Ni9Al2Ge (space group P4/mmm), neutral Ni vacancy (site 1 of 4), 48-atom cell, from the pure elements by DFT (r2SCAN) -> formation energy E_f 1.18 eV
Zr6AuGa (space group #200), neutral vacant Ga site, 32-atom cell, from the pure elements by hybrid DFT (HSE06) (remark: doubtful: it includes the strain energy of another functional's geometry) -> formation energy E_f 4.41 eV
Ru2CoNi3Al6 (space group #156), neutral vacant Ni site (site 1 of 3), 36-atom cell, from the pure elements by vdW-DF2 (remark: doubtful: it includes the strain energy of another functional's geometry) -> formation energy E_f 0.39 eV
In2Ga4As5Sb (space group Pm), neutral In vacancy (next to 4 As), 24-atom cell, from the pure elements by vdW-DF-cx (remark: doubtful: it includes the strain energy of another functional's geometry) -> formation energy E_f 2.40 eV
CdHg3Zn2S6 (space group #156), neutral vacant S site (site 1 of 6), 36-atom cell, from the pure elements by DFT (r2SCAN) -> formation energy E_f 1.69 eV
LaGa3Al (space group #107), neutral La-on-Al antisite defect, 25-atom cell, from the pure elements by DFT-PBEsol -> formation energy E_f 1.88 eV
ordered InAs0.2Sb0.8 (space group #8), neutral In-on-Sb antisite defect (site 2 of 4), 30-atom cell, from the pure elements by SevenNet-0 (machine-learned potential) -> formation energy E_f 0.78 eV
Ti2MnIr2CuGa2 (space group #115), neutral Ir-on-Cu antisite defect, 32-atom cell, from the pure elements by DFT-PBEsol -> formation energy E_f -0.73 eV
YPd2Sn (space group P63/mmc), neutral Pd interstitial, 32-atom cell, from the pure elements by optB88-vdW (remark: doubtful: it includes the strain energy of another functional's geometry) -> formation energy E_f -0.02 eV
Rb2CaCl2I2 (space group #139), neutral vacant Cl site, 35-atom cell, from the pure elements by PET-OMat-S (machine-learned potential) -> formation energy E_f 4.27 eV
MgSb4Te7 (space group #164), neutral vacant Sb site (site 1 of 2), 48-atom cell, from the pure elements by r2SCAN+D3(BJ) -> formation energy E_f 1.92 eV
In2Al (space group #70), neutral Al self-interstitial, 36-atom cell, In-rich by DFT (LDA) (remark: doubtful: it includes the strain energy of another functional's geometry) -> formation energy E_f -0.22 eV
MnFe4Co (space group #156), neutral Mn-on-Co antisite defect, 54-atom cell, from the pure elements by DFT (r2SCAN) -> formation energy E_f -0.19 eV
Rb2PtAs2 (space group C2/c), neutral Pt interstitial, 30-atom cell, from the pure elements by r2SCAN+D3(BJ) (remark: doubtful: it includes the strain energy of another functional's geometry) -> formation energy E_f 0.85 eV
ordered Ta0.5Nb0.5Pt7 (space group #123), neutral Ta-on-Pt antisite defect (site 4 of 5), 32-atom cell, from the pure elements by DFT (r2SCAN) -> formation energy E_f -0.45 eV
Y5SbBi4 (space group Immm), neutral H interstitial, 30-atom cell, from the pure elements by DFT-PBEsol -> formation energy E_f 0.72 eV
Sr4Zn3Ga (space group #25), neutral vacant Sr site (next to 2 Ga and 5 Zn), 32-atom cell, from the pure elements by hybrid DFT (HSE06) (remark: doubtful: it includes the strain energy of another functional's geometry) -> formation energy E_f 1.69 eV
Ca2ZrSnN4 (space group #10), neutral Ca self-interstitial, 32-atom cell, from the pure elements by hybrid DFT (HSE06) (remark: doubtful: it includes the strain energy of another functional's geometry) -> formation energy E_f 7.07 eV
Sc3ZrGa12 (space group #123), neutral vacant Sc site (site 1 of 2), 32-atom cell, from the pure elements by DFT-PBEsol -> formation energy E_f 2.57 eV
Ni2Au3CuSn6 (space group #164), neutral Cu-on-Au antisite defect (next to 1 Cu, 1 Ni and 6 Sn), 36-atom cell, from the pure elements by BLYP (remark: doubtful: it includes the strain energy of another functional's geometry) -> formation energy E_f -0.03 eV
AuCuIn4 (space group #123), neutral Au-on-Cu antisite defect, 24-atom cell, from the pure elements by DFT-PBEsol -> formation energy E_f -0.65 eV
Nb5BGe3 (space group P63/mcm), neutral Ge vacancy, 36-atom cell, from the pure elements by hybrid DFT (HSE06) (remark: doubtful: it includes the strain energy of another functional's geometry) -> formation energy E_f 3.26 eV
MgRuO4 (space group #30), neutral vacant Mg site, 24-atom cell, from the pure elements by DFT (r2SCAN) -> formation energy E_f 6.78 eV
CaAu (space group #63), neutral vacant Au site, 24-atom cell, Au-rich by DFT-PBEsol -> formation energy E_f 1.47 eV